## FeRhPd (I4mm)
r2SCAN results
electrons per atom (filled shells, Fe 3d): 6.4
band centre from the Fermi level (filled shells, Fe 3d): -3.60 eV
electrons per atom (filled shells, Rh 4d): 8.4
band centre from the Fermi level (filled shells, Rh 4d): -2.45 eV
electrons per atom (filled shells, Pd 4d): 9.3
band centre from the Fermi level (filled shells, Pd 4d): -3.05 eV

## SrPd2In (R-3m)
r2SCAN results
electrons per atom (filled shells, Pd 4d): 9.5
band centre from the Fermi level (filled shells, Pd 4d): -2.85 eV
electrons per atom (filled shells, In 5s): 1.3
band centre from the Fermi level (filled shells, In 5s): -5.89 eV
electrons per atom (filled shells, In 5p): 2.3
band centre from the Fermi level (filled shells, In 5p): -2.55 eV

## KNaMnO₂ (Cccm)
r²SCAN+U results
electrons per atom (filled shells, K 3p): 5.9
band centre from the valence band top (filled shells, K 3p): -13.90 eV
electrons per atom (filled shells, Mn 3d): 5.2
band centre from the valence band top (filled shells, Mn 3d): -2.20 eV
electrons per atom (filled shells, O 2p): 5.3
band centre from the valence band top (filled shells, O 2p): -2.39 eV

## SrPt2Al5 (Immm)
r2SCAN results
electrons per atom (filled shells, Pt 5d): 9.1
band centre from the Fermi level (filled shells, Pt 5d): -4.40 eV
electrons per atom (filled shells, Al 3p): 2.2
band centre from the Fermi level (filled shells, Al 3p): -3.50 eV

## La₆SbP₂Se₃ (C2/m)
r²SCAN+rVV10 results
electrons per atom (filled shells, La 5d): 2.0
electrons per atom (filled shells, La 4f): 0.2
band centre from the Fermi level (filled shells, La 4f): -2.32 eV
electrons per atom (filled shells, Sb 5s): 1.4
band centre from the Fermi level (filled shells, Sb 5s): -9.20 eV
electrons per atom (filled shells, Sb 5p): 3.6

## MgAu₅In₄ (P1)
r2SCAN results
electrons per atom (filled shells, Au 5d): 9.7
band centre from the Fermi level (filled shells, Au 5d): -4.87 eV
electrons per atom (filled shells, In 5s): 1.4
band centre from the Fermi level (filled shells, In 5s): -5.33 eV
electrons per atom (filled shells, In 5p): 2.1
band centre from the Fermi level (filled shells, In 5p): -3.77 eV

## Th₂Al (I4/mcm)
r2SCAN results
electrons per atom (filled shells, Th 6d): 3.0
band centre from the Fermi level (filled shells, Th 6d): -1.40 eV
electrons per atom (filled shells, Th 5f): 0.4
band centre from the Fermi level (filled shells, Th 5f): -0.92 eV
electrons per atom (filled shells, Al 3p): 2.0
band centre from the Fermi level (filled shells, Al 3p): -1.95 eV

## La₃MgIn (C2/m)
r2SCAN results
electrons per atom (filled shells, In 5p): 2.2
band centre from the Fermi level (filled shells, In 5p): -1.70 eV

## Ba₇SiO₄(BO₃)₃Br (P6₃mc)
r2SCAN results
electrons per atom (filled shells, O 2p): 5.2
band centre from the valence band top (filled shells, O 2p): -2.26 eV
electrons per atom (filled shells, Br 4p): 5.7
band centre from the valence band top (filled shells, Br 4p): -1.86 eV

## Li₂MgFeF₆ (P1)
r²SCAN+U results
electrons per atom (filled shells, Fe 3d): 6.1
band centre from the valence band top (filled shells, Fe 3d): -3.32 eV
electrons per atom (filled shells, F 2p): 5.8
band centre from the valence band top (filled shells, F 2p): -5.21 eV

## Mn₂FeWO₆ (P1)
r²SCAN+U results
electrons per atom (filled shells, O 2p): 5.1
band centre from the valence band top (filled shells, O 2p): -4.38 eV

## Sr₂CaTe₃ (P3̄m1)
r²SCAN+rVV10 results
electrons per atom (filled shells, Te 5s): 1.8
band centre from the valence band top (filled shells, Te 5s): -9.85 eV
electrons per atom (filled shells, Te 5p): 5.4
band centre from the valence band top (filled shells, Te 5p): -1.43 eV

## Hf₆Co₁₆Si₇ (Fm3̄m)
r2SCAN results
electrons per atom (filled shells, Hf 5d): 3.1
band centre from the Fermi level (filled shells, Hf 5d): -2.55 eV
electrons per atom (filled shells, Co 3d): 7.9
band centre from the Fermi level (filled shells, Co 3d): -2.14 eV
electrons per atom (filled shells, Si 3p): 3.1
band centre from the Fermi level (filled shells, Si 3p): -4.35 eV

## ScHfTi₂As₂ (I4mm)
r2SCAN results
electrons per atom (filled shells, As 4s): 1.5
band centre from the Fermi level (filled shells, As 4s): -12.07 eV
electrons per atom (filled shells, As 4p): 3.9
band centre from the Fermi level (filled shells, As 4p): -4.19 eV

## Ba₂FeNi₂N₂ (Cmce)
r2SCAN results
electrons per atom (filled shells, Ba 5p): 6.0
band centre from the Fermi level (filled shells, Ba 5p): -13.92 eV
electrons per atom (filled shells, Fe 3d): 6.5
band centre from the Fermi level (filled shells, Fe 3d): -2.87 eV
electrons per atom (filled shells, Ni 3d): 8.7
band centre from the Fermi level (filled shells, Ni 3d): -2.12 eV

## Ta₆VFe₅ (Cmmm)
r2SCAN results
electrons per atom (filled shells, Ta 5d): 4.0
band centre from the Fermi level (filled shells, Ta 5d): -2.61 eV
electrons per atom (filled shells, V 3d): 4.0
band centre from the Fermi level (filled shells, V 3d): -1.43 eV
electrons per atom (filled shells, Fe 3d): 6.8
band centre from the Fermi level (filled shells, Fe 3d): -2.20 eV

## Cu2AuGeS4 (I-42m)
r2SCAN results
electrons per atom (filled shells, Ge 4p): 2.2
electrons per atom (filled shells, S 3p): 4.7
band centre from the Fermi level (filled shells, S 3p): -4.01 eV

## Ta₅Tc₄Os (P4/mmm)
r2SCAN results
electrons per atom (filled shells, Ta 5d): 3.8
band centre from the Fermi level (filled shells, Ta 5d): -3.47 eV
electrons per atom (filled shells, Tc 4d): 6.2
band centre from the Fermi level (filled shells, Tc 4d): -3.09 eV
electrons per atom (filled shells, Os 5d): 6.9
band centre from the Fermi level (filled shells, Os 5d): -3.99 eV

## Sr₂MgSn₆ (P3̄m1)
r2SCAN results
electrons per atom (filled shells, Sn 5s): 1.6
band centre from the Fermi level (filled shells, Sn 5s): -7.21 eV
electrons per atom (filled shells, Sn 5p): 3.0
band centre from the Fermi level (filled shells, Sn 5p): -2.82 eV

## LiTlPaCl₆ (P3̄1c)
r²SCAN+rVV10 results
electrons per atom (filled shells, Tl 6s): 2.0
band centre from the valence band top (filled shells, Tl 6s): -4.85 eV
electrons per atom (filled shells, Tl 6p): 0.7
electrons per atom (filled shells, Pa 6d): 2.1
electrons per atom (filled shells, Pa 5f): 1.8
band centre from the valence band top (filled shells, Pa 5f): -1.57 eV

## CoAm₂(SO₄)₂(TeO₃)₂ (P1̄)
r²SCAN+U results
electrons per atom (filled shells, Te 5s): 1.3
band centre from the valence band top (filled shells, Te 5s): -9.37 eV
electrons per atom (filled shells, Te 5p): 1.9
band centre from the valence band top (filled shells, Te 5p): -5.38 eV
electrons per atom (filled shells, S 3p): 1.2
band centre from the valence band top (filled shells, S 3p): -8.05 eV

## Sr₂CuAu₃Zn₄ (P4̄m2)
r2SCAN results
electrons per atom (filled shells, Cu 3d): 9.9
band centre from the Fermi level (filled shells, Cu 3d): -2.87 eV
electrons per atom (filled shells, Au 5d): 9.8
band centre from the Fermi level (filled shells, Au 5d): -4.92 eV
electrons per atom (filled shells, Zn 3d): 10
band centre from the Fermi level (filled shells, Zn 3d): -7.49 eV

## IrPt₄Zn₅ (P4/mmm)
r2SCAN results
electrons per atom (filled shells, Ir 5d): 8.4
band centre from the Fermi level (filled shells, Ir 5d): -2.34 eV
electrons per atom (filled shells, Pt 5d): 9.3
band centre from the Fermi level (filled shells, Pt 5d): -3.33 eV
electrons per atom (filled shells, Zn 3d): 10
band centre from the Fermi level (filled shells, Zn 3d): -7.28 eV

## CaLaPt8B2 (P6/mmm)
r2SCAN results
electrons per atom (filled shells, B 2p): 2.5
band centre from the Fermi level (filled shells, B 2p): -5.23 eV

## C₁₆H₁₄O₅ (P1̄)
r²SCAN+rVV10 results
electrons per atom (filled shells, C 2p): 2.7
band centre from the valence band top (filled shells, C 2p): -5.55 eV
electrons per atom (filled shells, H 1s): 0.7
band centre from the valence band top (filled shells, H 1s): -6.15 eV
electrons per atom (filled shells, O 2p): 4.4
band centre from the valence band top (filled shells, O 2p): -4.83 eV

## Pd₂Zn₂In (P4/mbm)
r2SCAN results
electrons per atom (filled shells, In 5p): 2.6
band centre from the Fermi level (filled shells, In 5p): -3.75 eV

## Mg2PdAu4Zn (P4/mmm)
r2SCAN results
electrons per atom (filled shells, Pd 4d): 9.6
band centre from the Fermi level (filled shells, Pd 4d): -2.54 eV
electrons per atom (filled shells, Au 5d): 9.8
band centre from the Fermi level (filled shells, Au 5d): -4.94 eV
electrons per atom (filled shells, Zn 3d): 10
band centre from the Fermi level (filled shells, Zn 3d): -7.85 eV

## La₂TaPt₄Ge₃ (P4̄m2)
r2SCAN results
electrons per atom (filled shells, Pt 5d): 8.9
band centre from the Fermi level (filled shells, Pt 5d): -4.06 eV
electrons per atom (filled shells, Ge 4s): 1.4
band centre from the Fermi level (filled shells, Ge 4s): -9.34 eV
electrons per atom (filled shells, Ge 4p): 2.9
band centre from the Fermi level (filled shells, Ge 4p): -3.76 eV

## La₁₀Ga₃Sb₃ (P6̄2m)
r2SCAN results
electrons per atom (filled shells, La 5d): 2.1
band centre from the Fermi level (filled shells, La 5d): -1.48 eV
electrons per atom (filled shells, La 4f): 0.1
band centre from the Fermi level (filled shells, La 4f): -1.13 eV
electrons per atom (filled shells, Ga 4s): 1.3
band centre from the Fermi level (filled shells, Ga 4s): -5.54 eV

## ScPuS₃ (Pnma)
r2SCAN results
electrons per atom (filled shells, Sc 3d): 1.6
electrons per atom (filled shells, Pu 6d): 2.0
electrons per atom (filled shells, Pu 5f): 5.3
band centre from the valence band top (filled shells, Pu 5f): -0.96 eV
electrons per atom (filled shells, S 3p): 4.7
band centre from the valence band top (filled shells, S 3p): -3.04 eV

## C₁₂H₉Cl₂CuN₃S (Cc)
r²SCAN+rVV10 results
electrons per atom (filled shells, H 1s): 0.6
band centre from the valence band top (filled shells, H 1s): -6.82 eV
electrons per atom (filled shells, S 3p): 3.6
band centre from the valence band top (filled shells, S 3p): -4.16 eV
electrons per atom (filled shells, Cl 3p): 5.6
band centre from the valence band top (filled shells, Cl 3p): -2.49 eV

## PbB₄O₇ (Pmn2₁)
r2SCAN results
electrons per atom (filled shells, Pb 6s): 1.9
band centre from the valence band top (filled shells, Pb 6s): -4.97 eV
electrons per atom (filled shells, Pb 6p): 0.8
band centre from the valence band top (filled shells, Pb 6p): -3.39 eV
electrons per atom (filled shells, B 2p): 1.1
band centre from the valence band top (filled shells, B 2p): -6.54 eV